Simulation summary

Within TM, MgLaPt (100) (#129) (d$_{slab}$ = 4.2 Å) is found to have a density of states within about 0.2 eV of the Fermi energy of 0.756 states/eV per atom. SrAu$_{5}$Ga (100) (#119) (d$_{slab}$ = 7.1 Å) was studied in LDA, where its density of states within about 0.2 eV of the Fermi energy equals 0.306 states/eV per atom. Within HISS, SrNi$_{2}$Ge (11$\bar{2}$0) (#166) (d$_{slab}$ = 6.1 Å) is found to have a density of states within about 0.2 eV of the Fermi energy of 0.452 states/eV per atom. Within r2SCAN, a thin (10$\bar{1}$0)-oriented layer of Zr$_{3}$Mn$_{3}$Ge$_{2}$Si (~11 Å thick, indexed on the ordered crystal's axes) is found to have a density of states within about 0.2 eV of the Fermi energy of 0.586 states/eV per atom, a spin polarization around the Fermi energy of -9.49 % and a highest spin magnetic moment among all atomic sites of 3.420 μ_B. CeOs$_{2}$Si$_{2}$ (100) (#139) (d$_{slab}$ = 6.2 Å) was studied in r2SCAN (remark: doubtful), where its density of states within about 0.2 eV of the Fermi energy equals 1.639 states/eV per atom. Within LDA, Sc$_{2}$ZrIn (100) (#119) (d$_{slab}$ = 4.3 Å) is found to have a density of states within about 0.2 eV of the Fermi energy of 1.538 states/eV per atom. Within HSE06, B19 WIr (110) (d$_{slab}$ = 8.2 Å) is found to have a density of states within about 0.2 eV of the Fermi energy of 0.576 states/eV per atom. Ta$_{2}$MnRu (#123) was studied in r2SCAN, where its density of states within about 0.2 eV of the Fermi energy equals 0.578 states/eV per atom, its average band velocity magnitude at E$_{F}$ equals 3.623 10⁵ m/s and its highest spin magnetic moment among all atomic sites equals 0.000 μ_B. Within HSE06, the (100) surface of SrAu2Al2 (P4/nmm) (4.4 Å film) (remark: doubtful) is found to have a density of states within about 0.2 eV of the Fermi energy of 0.446 states/eV per atom. VO (100) (#129) (d$_{slab}$ = 7.0 Å) was studied in HSE06, where its density of states within about 0.2 eV of the Fermi energy equals 0.352 states/eV per atom. LaScPd$_{2}$ (110) (#123) (d$_{slab}$ = 9.5 Å) was studied in r2SCAN, where its density of states within about 0.2 eV of the Fermi energy equals 0.716 states/eV per atom. Within r2SCAN, V$_{3}$Si$_{2}$ (100) (#127) (d$_{slab}$ = 6.3 Å) is found to have a density of states within about 0.2 eV of the Fermi energy of 1.041 states/eV per atom. Within HSEsol, a thin (100)-oriented layer of Nb$_{2}$In$_{5}$ (film thickness ~10 Å) is found to have a density of states within about 0.2 eV of the Fermi energy of 0.642 states/eV per atom. CaIrB (100) (#12) (d$_{slab}$ = 3.5 Å) was studied in PBEsol (remark: doubtful), where its density of states within about 0.2 eV of the Fermi energy equals 0.479 states/eV per atom. Within WC, Y$_{2}$TeSe (110) (#99) (d$_{slab}$ = 5.8 Å) is found to have a density of states within about 0.2 eV of the Fermi energy of 0.467 states/eV per atom. The (100) surface of Ba6Au2Al (Fmmm) (5.7 Å film) was studied in HISS, where its density of states within about 0.2 eV of the Fermi energy equals 0.955 states/eV per atom.